DFT results

1. Au4Rb3Cs (space group R-3m, #166): PET-OMat-S (machine-learned potential) lowest optical phonon at the zone centre (negative if imaginary) 24.92 cm⁻¹
2. IrSrO4 (space group C2/c, #15): MACE-MPA-0 (machine-learned potential) lowest optical phonon at the zone centre (negative if imaginary) 42.75 cm⁻¹
3. Zr3Sc2C4 (space group C2/m, #12): PET-OMat-S (machine-learned potential) lowest optical phonon at the zone centre (negative if imaginary) 162.4 cm⁻¹
4. Fe3As (space group P63/mmc, #194): MACE-MPA-0 (machine-learned potential) lowest optical phonon at the zone centre (negative if imaginary) 30.96 cm⁻¹
5. Ti4MoNi (space group P4/mmm): EAM (force field) lowest optical phonon at the zone centre (negative if imaginary) 117.6 cm⁻¹
6. RuHf2Si2 (space group P4/mbm, #127): DFT (PBEsol) lowest optical phonon at the zone centre (negative if imaginary) 55.09 cm⁻¹
7. Zn2ZrSc (space group Cmcm, #63): PET-OMAD-S (machine-learned potential) lowest optical phonon at the zone centre (negative if imaginary) 61.70 cm⁻¹
8. Rh8Ir (space group I4/mmm, #139): DFT (PBEsol) lowest optical phonon at the zone centre (negative if imaginary) 139.3 cm⁻¹
9. Sn2Ti2Sc2O (space group I4/mmm, #139): MACE-MPA-0 (machine-learned potential) lowest optical phonon at the zone centre (negative if imaginary) 87.07 cm⁻¹
10. CoMn2 (space group I41/amd, #141): DFT (PBEsol) (remark: not the ground state; doubtful) lowest optical phonon at the zone centre (negative if imaginary) 124.1 cm⁻¹
11. Mg6Pt5Ag (space group P2/m): PET-OMAD-S (machine-learned potential) lowest optical phonon at the zone centre (negative if imaginary) 53.50 cm⁻¹
12. Sc2YS3 (space group P-3m1, #164): DFT (PBEsol) lowest optical phonon at the zone centre (negative if imaginary) 135.4 cm⁻¹
13. AlPt3Mg2 (space group Cmmm, #65): DFT (PBEsol) lowest optical phonon at the zone centre (negative if imaginary) 76.16 cm⁻¹
14. In3Cu2Au3Pd (space group P-62m, #189): PET-MAD-S 1.6 (machine-learned potential) lowest optical phonon at the zone centre (negative if imaginary) 25.06 cm⁻¹
15. Cu2PS4 (space group I-42m): DFT (PBEsol) lowest optical phonon at the zone centre (negative if imaginary) 96.96 cm⁻¹
16. GaB2P3 (space group Imm2, #44): DFT (PBEsol) lowest optical phonon at the zone centre (negative if imaginary) 135.7 cm⁻¹
17. NiPt2CoFe2 (space group P4mm, #99): DFT (PBEsol) lowest optical phonon at the zone centre (negative if imaginary) 68.29 cm⁻¹
18. Al5PAsSb3 (space group R3m, #160): DFT (PBEsol) lowest optical phonon at the zone centre (negative if imaginary) 39.18 cm⁻¹
19. Al3CuSc2YGe2 (space group Amm2, #38): PET-MAD-S 1.6 (machine-learned potential) lowest optical phonon at the zone centre (negative if imaginary) 122.7 cm⁻¹
20. Cu3GeO4 (space group Pmn21, #31): MACE-MPA-0 (machine-learned potential) lowest optical phonon at the zone centre (negative if imaginary) 51.91 cm⁻¹
21. MnCo4Ge6 (space group I-42m): DFT (PBEsol) lowest optical phonon at the zone centre (negative if imaginary) 89.04 cm⁻¹
22. Mo5Ta4Ti (space group P4/mmm, #123): DFT (PBEsol) lowest optical phonon at the zone centre (negative if imaginary) 38.82 cm⁻¹
23. Ni13V2 (space group P-1, #2): DFT (PBEsol) lowest optical phonon at the zone centre (negative if imaginary) 126.1 cm⁻¹
24. TiNbCAs (space group P-3m1): PET-MAD-S 1.6 (machine-learned potential) lowest optical phonon at the zone centre (negative if imaginary) 124.7 cm⁻¹
25. Bi2SnGa2 (space group I4/mmm, #139): r2SCAN meta-GGA lowest optical phonon at the zone centre (negative if imaginary) 39.92 cm⁻¹
26. CoV8 (space group I4/mmm, #139): DFT (PBEsol) lowest optical phonon at the zone centre (negative if imaginary) 155.9 cm⁻¹
27. Pd3Co3Fe (space group Imm2, #44): PET-OMat-S (machine-learned potential) lowest optical phonon at the zone centre (negative if imaginary) 66.76 cm⁻¹
28. AlAu3Pd (space group C2/m, #12): DFT (PBEsol) lowest optical phonon at the zone centre (negative if imaginary) 44.37 cm⁻¹
29. La2Rh2Zn (space group C2/c): DFT (PBEsol) lowest optical phonon at the zone centre (negative if imaginary) 66.27 cm⁻¹
30. Al2AsSb (space group Pmc21, #26): DFT-LDA lowest optical phonon at the zone centre (negative if imaginary) 50.05 cm⁻¹
31. Ni2Mn (space group I41/amd, #141): MACE-MPA-0 (machine-learned potential) lowest optical phonon at the zone centre (negative if imaginary) 97.25 cm⁻¹
32. Ag3Au2Pd2 (space group C2/m, #12): PET-OMAD-S (machine-learned potential) lowest optical phonon at the zone centre (negative if imaginary) 78.76 cm⁻¹